Calculated properties

formula; symmetry; system; theory; remark; result
NaMoCl6; R-3; neutral Cl interstitial, 32-atom cell; r²SCAN; -; "near-Fermi-level density of states (DOS, window half-width ≈ 0.4 eV) 0.307 states/eV per atom; spin polarisation near the Fermi level 94.14 %; total spin magnetic moment of the cell 2.999 μ_B; maximum site-projected spin moment 0.925 μ_B"
ScCoCuSn; F-43m; neutral Co on the Sc site, 32-atom cell; HISS; -; "near-Fermi-level density of states (DOS, window half-width ≈ 0.4 eV) 0.263 states/eV per atom; spin polarisation near the Fermi level -17.16 %; total spin magnetic moment of the cell 16.5 μ_B; maximum site-projected spin moment 2.017 μ_B"
La2Pt3PdSn2; P3m1; -; rev-vdW-DF2; -; near-Fermi-level density of states (DOS, window half-width ≈ 0.4 eV) 0.601 states/eV per atom
CaCuAs; P6_3/mmc; -; PBEsol; -; near-Fermi-level density of states (DOS, window half-width ≈ 0.4 eV) 0.234 states/eV per atom
Mn2SbVO6; P2_1/c; -; PBEsol; not the ground state; "near-Fermi-level density of states (DOS, window half-width ≈ 0.4 eV) 0.365 states/eV per atom; spin polarisation near the Fermi level 81.19 %; arithmetic mean of the Voigt and Reuss shear moduli 72.58 GPa; VRH-averaged elastic modulus E 192.8 GPa; maximum site-projected spin moment 4.191 μ_B; Hill-averaged Poisson ratio 0.328"
ZrTi2MoZn2; Cmmm; -; r²SCAN; -; "near-Fermi-level density of states (DOS, window half-width ≈ 0.4 eV) 0.797 states/eV per atom; arithmetic mean of the Voigt and Reuss shear moduli 45.17 GPa; VRH-averaged elastic modulus E 121.1 GPa; E_mix (ref. Ti3MoZn2 and Zr3MoZn2, both Cmmm) 46.92 meV atom⁻¹; Hill-averaged Poisson ratio 0.341; polycrystalline longitudinal elastic wave velocity vl 5.199 km s⁻¹"
NbWMoSe6; Cm; Bi atom occupying a Se lattice site (site 3 of 6), 1 in 18; optB88-vdW; -; near-Fermi-level density of states (DOS, window half-width ≈ 0.4 eV) 0.381 states/eV per atom
ScFeAl2; P4/mmm; neutral Fe vacancy, 32-atom cell; r²SCAN; doubtful: it relaxed to a cell whose proportions differ from the given one's by over 8%; "near-Fermi-level density of states (DOS, window half-width ≈ 0.4 eV) 0.496 states/eV per atom; spin polarisation near the Fermi level 0.68 %; total spin magnetic moment of the cell 19.68 μ_B; maximum site-projected spin moment 2.367 μ_B"